DFT results

At the PBEsol at r2SCAN's lattice level, Zr at the Al position neighboring H at an interstitial site in corundum (Al$_{2}$O$_{3}$) (charge state 0, C3 symmetry) shows a bond length H-Zr (at the defect) of 1.737 Å.
At the r2SCAN meta-GGA level, C at the O position neighboring H at an interstitial site in HfO$_{4}$Zr [Pc] (orthorhombic (polar), (001) planes occupied alternately by Hf and Zr, defect charge -3, O site with CN = 4, C1 local symmetry) (remark: the structure may be metastable in r2SCAN) shows a bond length H-Zr (at the defect) of 1.967 Å, a mean distance from C to 2 Zr neighbours (for the defect's C) of 2.107 Å and a net spin moment of 0 μB.